Simulation summary

1. amorphous SiO2 with 4.1 OH per nm², reaction O-H* + Ru(acac)3 → O-Ru(acac)2* + Hacac (Ru(acac)3 = tris(acetylacetonato)ruthenium) at a full inhibitor layer of bis(dimethylamino)dimethylsilane (bound by SiMe2(NMe2)2 + H* → SiC4H12N* + C2H7N; 2.1 per nm²), less one molecule per cell,, 1.45 nm² cell, gas at 10 Pa: transition-state theory on optB88-vdW//r2SCAN+rVV10 (remark: not checked against measurements; one patch of a glass that a learned potential made; the reference layer relaxed to a lower form; the slab has a lower form; with estimated vibrations) log10 of the rate constant of desorption of the gaseous product in s⁻¹ (250 °C) 7.5, log10 of the reaction probability per collision (250 °C) -5.9